[r²SCAN] Ba3O9Pb2Te [#2]: occupation n_5p per Ba atom = 5.9, Ba 5p-band center vs. VBM (occupied states) = -11.70 eV, occupation n_6s per Pb atom = 1.4, Pb 6s-band center vs. VBM (occupied states) = -6.43 eV, occupation n_6p per Pb atom = 0.9, Pb 6p-band center vs. VBM (occupied states) = -4.22 eV
[r²SCAN] AlCuIrTa [#216]: atomisation energy per atom including spin-orbit effects = 5.90 eV atom⁻¹
[r2SCAN+rVV10] PuRb3S6Sc2 [#12]: electron density-of-states effective mass = 8.1 mₑ, effective density of states for electrons at T = 300 K = 5.8e+20 cm^-3, separation between the lowest conduction band and the next one of the same spin = 0.01 eV, spin splitting between the conduction band edges = 0.19 eV, mh = 43 mₑ, valence-band density-of-states effective mass = 13 mₑ
[r²SCAN] Ce2MgNi2 [#127]: electronic density of states at the Fermi level N(EF) = 1.28 per eV per atom
[r²SCAN] CeCuSi [#194]: electronic density of states at the Fermi level N(EF) = 0.60 per eV per atom
[r²SCAN] Hf3Ti [#25]: 400–700 nm absorption cross section per volume of a sphere in water in the small-particle limit = 12 μm²/μm³, 700–1350 nm absorption cross section per volume of a sphere in water in the small-particle limit = 4.1 μm²/μm³
[r²SCAN] Mg4PdAg5 [C2/m]: Pd 4d PDOS at EF (states/eV/Pd atom) = 0.15, Ag 4d PDOS at EF (states/eV/Ag atom) = 0.032
[r2SCAN+rVV10 shifted to the HSE06 gap] Ac2NdRb3S6 [#12]: refractive index n for 589 nm light polarised normal to (001) = 2.10, RI at 589 nm (along b) = 2.22, n (E ∥ a, λ = 589 nm) = 2.22
[r²SCAN] FeSb2Y [#129]: yttrium electric field gradient (Vzz) = -0.63 ×10²¹ V/m², asymmetry parameter of the electric field gradient at Y = 0.00
[r²SCAN] Ba3Ga2Si3 [Cmcm]: average atomic basin volume of barium from Bader analysis = 29.3 Å^3, average atomic basin volume of gallium from Bader analysis = 21.1 Å^3, average atomic basin volume of silicon from Bader analysis = 30.5 Å^3
[r2SCAN+rVV10] Li2SnSe3·7H2O [P-1]: shortest O–H distance = 0.97 Å, shortest Li–O distance = 1.89 Å, shortest H–Se distance = 2.29 Å, shortest Sn–Se distance = 2.47 Å
[r²SCAN] AsIrNa [#129]: intensity reflection coefficient at 450 nm = 39 %, intensity reflection coefficient at 550 nm = 35 %, intensity reflection coefficient at 633 nm = 32 %, intensity reflection coefficient at 650 nm = 30 %
[HSE] Te2V [#12]: theoretical VBM–CBM gap = 0.00 eV
[r²SCAN] BiNbTi2 [#123]: plasma energy = 3.87 eV, square root of the mean-square Fermi velocity = 3.83 ×10⁵ m/s, resistivity–mean free path product (ρλ) = 13.7 ×10⁻¹⁶ Ω m², smallest principal plasma frequency = 3.44 eV, largest principal plasma frequency = 4.60 eV, best-axis ρλ = 9.75 ×10⁻¹⁶ Ω m²
[r2SCAN+rVV10] AgIn2SbTe2 [#119]: mean atoms-in-molecules (AIM) charge on Ag = 0.13 e, mean atoms-in-molecules (AIM) charge on In = 0.69 e, mean atoms-in-molecules (AIM) charge on Sb = -0.51 e, mean atoms-in-molecules (AIM) charge on Te = -0.50 e
[r2SCAN+rVV10] BaCd2Sb2 [#164]: formation energy = -0.68 eV atom⁻¹
[r²SCAN] Fe4RuTa [#216]: distance between nearest iron atoms = 2.40 Å, shortest Fe–Ru distance = 2.81 Å, shortest Ta–Fe distance = 2.82 Å
[r2SCAN+U+rVV10] Ba2Cl8CsV [#10]: electron effective mass m* = 7.70 mₑ
[r2SCAN+U] V(SO4)F [P-1]: hole effective mass at 9° from [1−11] = 2.2 mₑ, hole effective mass at 31° from [110] = 3.1 mₑ, hole effective mass at 11° from [1−1−1] = 10 mₑ
[r2SCAN+rVV10] Cl2S2Zr [#12]: magnitude of the Cl quadrupole coupling constant = 14.1 MHz, Cl NQR frequency ν_NQR (highest line) = 8.09 MHz
[r²SCAN] La4RuPd [C2/c]: electronic density of states at the Fermi level N(EF) = 1.07 per eV per atom
[r2SCAN+rVV10] AsBr3Ca3 [#221]: electron effective mass m* = 0.50 mₑ
[r²SCAN] Ge2Ru3Sc3Si [#189] (remark: metallic, and in good metals electrons carry most of the heat): electronic part of the thermal conductivity at 300 K derived from the electrical resistivity via the W–F law = 8.8 W m⁻¹ K⁻¹, ratio of bulk to shear moduli (K/G) = 1.63, compressional wave velocity = 6.41 km s⁻¹, transverse acoustic velocity = 3.72 km s⁻¹, average acoustic velocity = 4.13 km s⁻¹, Debye temperature θD = 490 K, minimum lattice thermal conductivity = 1.2 W m⁻¹ K⁻¹
[HSE] C2H9N9O [#2]: theoretical minimum direct energy gap = 5.59 eV, theoretical band gap in the presence of spin-orbit coupling = 5.55 eV